DFT results

| Compound | System | Method | Remark | Result |
|---|---|---|---|---|
| interstitial H near the interface of Al2O3 on As-terminated In0.5Ga0.5As(001) | 9.2 Å into the In0.5Ga0.5As from interface 1, the upper As-terminated (001) face of In0.5Ga0.5As against Al2O3, bonded to 1 As + 1 In at charge +1, bonded to 1 Ga at charge -1, Fermi level at the VBM of In0.5Ga0.5As, against H2 molecules | DFT (r2SCAN) | one site in one model; not checked against measurements | formation energy (charge +1) 0.84 eV; formation energy (charge 0) 1.68 eV |
| O_i in a-InGaZnO₄ | at a site where it rests at charge 0 as a peroxide ion, with O bonded to Ga at 1.94 Å, Ga at 2.32 Å, and O bonded to Ga at 1.89 Å, Zn at 2.27 Å, Zn at 2.36 Å, Fermi level at the conduction band minimum, against ½O2 | HISS | a learned potential made the glass; not checked against measurements, and a related check on crystals missed; a single hole may be bound too weakly; one site in one model | formation energy (charge -1) 0.23 eV |